Calculated properties

C₄H₁₅B₁₁Br₆Sn in P1̄ | rVV10 | average electron effective mass 0.92 mₑ
BaZrN₂ in I4̄2d | LDA | average electron effective mass 0.41 mₑ
C₃H₅N₃O₈ in Cmc2₁, -1.5% biaxial strain in the (001) plane, other dimensions held | HSE06+D3(BJ) (remark: doubtful) | average electron effective mass 5.84 mₑ
KAuS₂O₈ in P1̄ | PBEsol (remark: doubtful) | average electron effective mass 4.21 mₑ
sulphur (S) in Cmcm, at 6 GPa | TASK | average electron effective mass 0.48 mₑ
BaPb₅ZrO₈ in Immm | r2SCAN | average electron effective mass 0.25 mₑ
C₁₂H₄I₄Te₂S₄ in P1̄ | vdW-DF2 (remark: doubtful) | average electron effective mass 0.72 mₑ
RbKZnTe in F4̄3m, on the lattice of RbKHgTe | optB88-vdW | average electron effective mass 0.37 mₑ